Simulation summary

crystal & theory & remark & d(Ir–P) at the transition state for the bond being cleaved [angstrom] & magnitude of the imaginary frequency at the transition state in the rigid-slab approximation [cm^-1] & transition-state net Bader charge of the adsorbate [e] & zero-point vibrational energy correction to the forward reaction barrier [eV] \\
\hline
the reaction IrH(PF3)3* → IrH(PF3)2* + PF3* on Al/Ir-terminated IrAl(110) & rev-vdW-DF2 & the barrier may be too low, as DFT didn't follow the whole path & 2.91 & 41 & -0.59 & -0.01 \\